Computed values

compound  space group  method  valence-band density-of-states effective mass [m_0]  effective density of states in the valence band at 300 K [per cm³]  energy offset between the first and second valence bands [eV]
Tm(NO3)3  P21/c  r2SCAN+rVV10  8.4  6.1e+20  0.00